Simulation summary

C (Fd-3m), Fe on C's site, charge +1, spin 1/2, about D2d symmetry, nucleus: C with 4 C at 1.54 Å, 3.56 Å from the atom with the most spin, mean of 2 alike by r²SCAN on HSE06 geometries (remark: in a test radical the isotropic part was over 25% off the all-electron value) → A_iso(¹³C) 0.33 MHz, ¹³C anisotropic hyperfine parameter b (A∥ = a + 2b) 0.52 MHz
4H-silicon carbide, vanadium incorporated on the silicon sublattice adjacent to aluminum incorporated on the silicon sublattice, 4H polytype, charge -1, spin 1/2, on the hexagonal site of Si and the quasi-cubic site of Si, about Cs symmetry, nucleus: C with 3 Si at 1.86 to 1.88 Å and 1 V at 1.98 Å, 1.98 Å from the atom with the most spin by r²SCAN on HSE06 geometries (remark: in a test radical the isotropic part was over 25% off the all-electron value) → A_iso(¹³C) -16.2 MHz, ¹³C anisotropic hyperfine parameter b (A∥ = a + 2b) -1.08 MHz